Within r2SCAN+U, Mn2ScO6 in P-31m, trigonal is found to have a spectral reflectance R(λ) at 450 nm of 23 %, a spectral reflectance R(λ) at 550 nm of 19 %, a spectral reflectance R(λ) at 633 nm of 17 % and a spectral reflectance R(λ) at 650 nm of 17 %.
VFe4Ir in C2/m, monoclinic was studied in DFT-r2SCAN, where its magnetization equals 1.48 T and its spin polarisation at the Fermi level equals -16 %.
Sr4Nb3MoO12 in Im-3m, cubic was studied in r2SCAN+U, where its ratio of absorption cross-section to particle volume for a small sphere suspended in water at wavelengths of 400 to 700 nm equals 15 μm²/μm³ and its ratio of absorption cross-section to particle volume for a small sphere suspended in water at wavelengths of 700 to 1350 nm equals 16 μm²/μm³.
ScPTe in Pnma was studied in DFT-r2SCAN, where its CIELAB lightness equals 76, its CIELAB a* equals -1, its color parameter b* equals 0.00 and its CIELAB chroma C* equals 1.
RbAuNpSe3 in Cmcm, orthorhombic was studied in r2SCAN+rVV10 shifted to the HSE06 gap, where its calculated energy difference ΔE (absorption onset minus band gap) equals 0.30 eV, its direct optical absorption onset E_onset at 10 μm⁻¹ equals 1.89 eV, its α at 589 nm (direct transitions only) equals 17 per μm and its theoretical maximum power conversion efficiency of a 0.5 μm thick solar cell from direct absorption equals 22.6 %.
Within DFT-r2SCAN, Cu4Si in Imma, orthorhombic is found to have a Vzz(Si) of -1.66 ×10²¹ V/m² and a ηQ(Si) of 0.98.
Within DFT-HSE06, CaNiSn in Pnma is found to have a calculated electronic band gap of 0.00 eV.
Within DFT-r2SCAN, BaErReN4 in P21/m is found to have a b-axis hole effective mass of 0.86 m_e, a hole effective mass along [100] of 6.8 m_e and a hole effective mass perpendicular to the ab plane of 18 m_e.
NpSi in Pnma, orthorhombic was studied in DFT-r2SCAN, where its ratio of absorption cross-section to particle volume for a small sphere suspended in water at wavelengths of 400 to 700 nm equals 12 μm²/μm³ and its ratio of absorption cross-section to particle volume for a small sphere suspended in water at wavelengths of 700 to 1350 nm equals 5.5 μm²/μm³.
Within DFT-r2SCAN, Mg3MnS4 in P-43m, cubic is found to have a magnetic moment per atom of 0.00 μ_B/atom.
Within DFT-r2SCAN, Li2IrF6 in P42/mnm, tetragonal is found to have a mean local plus induced spin moment per Ir atom of 1 μB.
Pd3Au2 in P21/m, monoclinic was studied in DFT-r2SCAN, where its magnetization equals 0.057 T and its spin polarisation at the Fermi level equals -55 %.
CrAsS in P213, cubic was studied in r2SCAN with spin–orbit coupling, where its chromium orbital moment m_orb for S ∥ a equals -0.017 μB.
Within DFT-r2SCAN, Sr2PdPtO6 in R-3, rhombohedral is found to have an average volume per atom of 12.4 A^3/atom.
Within DFT-r2SCAN, Mg14GaBi in P-6m2, hexagonal is found to have an average Ga Bader charge of -2.78 e and an average Bi Bader charge of -2.61 e.
Within DFT-HSE06, ErO(OH) in P21/m (remark: 4f levels left out) is found to have a calculated electronic band gap of 5.72 eV.